Calculations on NbAl (Fd-3m) with DFT (LDA) yield a N(E) within ~0.2 eV of E_F of 0.827 states/eV per atom.
With DFT-PBEsol, we obtain for Ni5Ta (Cmmm, #65) (ε_biax = -2.25% in the (001) plane) a N(E) within ~0.2 eV of E_F of 0.788 states/eV per atom, an E_strained − E_unstrained of 12.22 meV per atom and a mean biaxial stress (tension positive) of -7.783 GPa.
Calculations on Hf2NSn (P63/mmc, #194) (cell parameters taken from Hf2GeN) with TM yield a N(E) within ~0.2 eV of E_F of 0.360 states/eV per atom.
With DFT-PBEsol, we obtain for Co3IrNi (Cm, #8) a volume of 11 Å^3/atom.
With DFT-HSE06, we obtain for HfMgNa2Te4 (P2/m, #10) a calculated bandgap energy of 0.9 eV.
With r2SCAN+D3(BJ), we obtain for Pd3S5Se (P3m1, #156) a ΔE_f of -0.3 eV per atom.
With DFT-r2SCAN, we obtain for BeS5Zn4 (I-4m2, #119) (ε_biax = +1.2% in the (001) plane) a volume of 19 Å^3/atom.
Calculations on PtS4Sn (Imma, #74) with DFT-r2SCAN yield a calculated bandgap energy of 0.9 eV.
With DFT-HSE06, we obtain for Heusler TiRu2Sn (Fm-3m) a ΔE_f of -0.9 eV per atom.
Calculations on Zn4SnSiO8 (F-43m) with DD-r2SCANH yield a calculated bandgap energy of 4.3 eV.
Calculations on Te2V (P-3m1, #164) with DFT (LDA) yield a N(E) within ~0.2 eV of E_F of 0.857 states/eV per atom, a mean Fermi speed of 3.003 10⁵ m/s and a largest local spin magnetic moment μ_spin of 0.000 μB.
Calculations on Cd3HgS6Zn2 (P3m1, #156) with Stillinger-Weber (force field) (remark: without LO-TO splitting) yield a maximum zone-center phonon frequency (no LO-TO splitting) of 445 cm⁻¹.